At the HSE06 (relaxed in HSE06) level, fluorine substituting for oxygen in amorphous InGaZnO4 (on O site, pre-defect bond distances to Ga/Zn/In = 1.89/2.02/2.18 Å) (remark: a learned potential made the glass; not checked against measurements; one site in one model) shows a Fermi level, counted upwards from the conduction band minimum, at which the ion takes two electrons and parts into a neutral O vacancy and a distant ion (charge +1) of 0.77 eV.